Computed values

* Ba4In4AsP3 in Pm: r2SCAN meta-GGA V/N 30.9 Å³ per atom
* HfTa2AlC4 in P1, P1 order with 58% unlike pairs: DFT (PBEsol) V/N 11.0 Å³ per atom
* tetragonal GaNb2 in I4/mmm, no. 139: DFT (PBEsol) V/N 16.7 Å³ per atom
* orthorhombic Pb3Ti5 in Cmmm, no. 65: PET-OMat-S (machine-learned potential) bulk modulus K 92 GPa
* tetragonal Co4Ni in I4/mmm, no. 139: PET-OMat-S (machine-learned potential) V/N 10.8 Å³ per atom
* orthorhombic ordered HgMnS0.5Te1.5 in Pmmm, no. 47: GAM N(E) within ~0.2 eV of EF 0.314 states/eV per atom, spin polarization near EF 21.13 %, maximum local spin moment 4.548 Bohr magnetons
* monoclinic Te2O2SeS in Pm, no. 6, -2% biaxial strain parallel to (001): HSE06+D3 V/N 20.1 Å³ per atom
* monoclinic Ce2NOCl in P2_1/m, no. 11: PET-OMat-S (machine-learned potential) relative energy taking the P3m1 atomic ordering with 100% unlike-species pairs as zero 2.314 meV atom⁻¹
* orthorhombic TiCa2Se4 in Cmmm, no. 65: evGW@r2SCAN theoretical energy gap 2.25 eV
* rhombohedral ordered Ge2.5Si2.5C2 in R3m, no. 160: MACE-MPA-0 (machine-learned potential) (remark: without LO-TO splitting) highest optical phonon frequency at Γ 787 cm^-1
* trigonal ordered VReSe2.5Te1.5 in P3m1, no. 156: TM (remark: doubtful) magnetization M 0.20 μB per atom
* SrCu2GeSb2 in P-3m1, on the lattice of SrCu2SnSb2: HSE06 hybrid DFT bulk modulus K 41 GPa